Crystal  Space group  Case  Method  Result  expt.
SbBO3  I41  -  DFT (PBE)  E_f -1.77 eV per atom  -
NiTiB  Pnma  -  DFT (r2SCAN)  shear modulus G 142 GPa; elastic modulus (E) 354 GPa  -
MgY2O2Br4  P21/m  -  hybrid DFT (HSE06)  calculated Eg^dir 5.28 eV  -
FeAlF5  C2/c  -  r2SCAN+U  maximum on-site magnetic moment 3.42 μB; magnetic polarization J 0.00 T; ferromagnetic stabilization energy relative to the lowest competing magnetic order -1 meV per magnetic atom  -
Cs2NiPdF6  P4/mmm  -  r2SCAN+U fit to orders  magnon bandwidth from energy mapping 350 meV; θCW (fit to energies of magnetic configurations) -678 K; magnon speed from a fit to the energies of magnetic configurations 45.1 km/s; mean-field Néel temperature T_N from energy mapping 898 K  -
Co2MgCaO6  C2/c  -  DFT (r2SCAN)  density ρ 3.86 g/cm^3; decomposition energy ΔEd (compound minus competing phases) 103 meV/atom; crystal binding energy relative to isolated atoms 4.90 eV per atom  -
coesite (silica)  -  -  DFT (r2SCAN)  magnetic moment 0.00 μB per atom  -
sodium zinc phosphate (NaZnPO4)  Cmcm  -  DFT (PBEsol)  E_f -2.08 eV per atom  -
AlLuSe3  Pnma  -  r2SCAN+rVV10  density ρ 5.69 g/cm^3; decomposition energy ΔEd (compound minus competing phases) 42 meV/atom; crystal binding energy relative to isolated atoms 4.79 eV per atom  -
Li6Sb  Immm  -  DFT (PBE)  volume per atom 20.1 A^3/atom  -
nickelskutterudite (NiAs3)  Im-3  -  DFT (r2SCAN)  E_f -0.19 eV per atom  -
Zr2ScNaSe6  P-31m  -  hybrid DFT (HSE06)  calculated Eg^dir 2.21 eV  -
Ni8Ta  I4/mmm  -  DFT (r2SCAN)  maximum on-site magnetic moment 0.45 μB; magnetic polarization J 0.29 T; absolute value of the spin polarization at EF 68 %; ferromagnetic stabilization energy relative to the lowest competing magnetic order 12 meV per magnetic atom  -
Ni4MgLiB3  C222  -  DFT (r2SCAN)  E_f -0.35 eV per atom  -
Rh2CaAs2  P3221  -  DFT (r2SCAN)  density ρ 6.69 g/cm^3; crystal binding energy relative to isolated atoms 4.59 eV per atom; total density of states (TDOS) at EF 0.037 per eV per atom  -
ZrTi4N5  R-3m  -  DFT (r2SCAN)  magnetic moment 0.00 μB per atom  -
Bi2PbO4Br2  C2/c  -  hybrid DFT (HSE06)  calculated Eg^dir 1.03 eV  -
TiB4O8  I-42m  -  hybrid DFT (HSE06)  magnetic moment 0.00 μB per atom  -
vanadium dioxide (VO2)  C2/m  -  r2SCAN+U  E_f -2.36 eV per atom  V2O4 (P21/c): formation enthalpy -342 kcal/mol (298 K)
In3Ni2  P-3m1  -  DFT (r2SCAN)  shear modulus G 55 GPa; elastic modulus (E) 142 GPa  -
Nb3AlO6  P63/mcm  -  DFT (PBEsol)  E_f -2.58 eV per atom  -
Mn4SiTe2  P4/nmm  -  r2SCAN+rVV10  E_f -0.37 eV per atom  -
HgTl2I4  Fd-3m  -  r2SCAN+rVV10  density ρ 5.99 g/cm^3; decomposition energy ΔEd (compound minus competing phases) 76 meV/atom; crystal binding energy relative to isolated atoms 2.11 eV per atom  -
LaAgOTe  P4/nmm  -  r2SCAN+rVV10  volume per atom 22.0 A^3/atom  -
HgAg2O2  P43212  -  DFT (PBE)  density ρ 8.61 g/cm^3; decomposition energy ΔEd (compound minus competing phases) -6 meV/atom; crystal binding energy relative to isolated atoms 2.48 eV per atom  -
MoZn3N4  I-42m  -  r2SCANh  E_f -0.34 eV per atom  -
SrMnTeO6  P312  element: Li  r2SCAN+U  average binding energy of interstitial Li 2.54 eV per atom; mean lithium intercalation potential 2.54 V; volumetric strain ΔV/V0 due to filling with Li 9.1 %; energy above competing phases after full Li insertion 32 meV/atom; average Li intercalation voltage 2.54 V  -
Ti3HfO8  P-4m2  -  hybrid DFT (HSE06)  calculated VBM–CBM gap 3.67 eV  -
AgNaTe  P4/nmm  -  HSEsol  magnetic moment 0.00 μB per atom  -
MgAs2  I4122  -  r2SCAN+rVV10  density ρ 4.04 g/cm^3; decomposition energy ΔEd (compound minus competing phases) 48 meV/atom; crystal binding energy relative to isolated atoms 3.06 eV per atom  -
InHTe  P213  -  DFT (r2SCAN)  volume per atom 27.7 A^3/atom  -
In2BaP2  P63/mmc  -  DFT (r2SCAN)  E_f -0.77 eV per atom  -